When oxygen adsorbed on Ru(0001) after dosing 1 L O2 at 200 K is calculated with the mean of r2SCAN and BEEF-vdW, the differential adsorption energy ΔE_diff of the last O adatoms is -2.26 eV and the ⟨E_ads(O)⟩ is -2.62 eV.

When oxygen on a monolayer of Ru on Pt(111), after 300 L of O2 at 600 K is calculated with BEEF-vdW (VASP), the differential adsorption energy ΔE_diff of the last O adatoms is -1.86 eV and the ⟨E_ads(O)⟩ is -2.46 eV.

We ran BEEF-vdW (VASP) on O/Pd(1 ML)/Ru(0001) (1 L O2 dosed at 700 K) and found that its differential adsorption energy ΔE_diff of the last O adatoms is -0.62 eV and its ⟨E_ads(O)⟩ is -0.61 eV.

When oxygen adsorbed on Ti(0001) after dosing 1.32 L O2 at 350 K is calculated with BEEF-vdW (VASP), the differential adsorption energy ΔE_diff of the last O adatoms is -5.60 eV and the ⟨E_ads(O)⟩ is -5.76 eV.